compound	symmetry	case	functional	remark	activation energy for Si-vacancy-mediated diffusion at equilibrium under Nb-rich conditions, referenced to the most stable site [eV]	Si-rich equilibrium activation enthalpy of diffusion via V_Si, with its most stable site as the zero of energy [eV]
NbSi2	P6222	dissolved Al, rich limits set by the pure elements or spontaneous vacancies, ignoring other compounds	RPBE on r2SCAN geometries	the same calculation in r2SCAN missed its lab check	2.26	3.05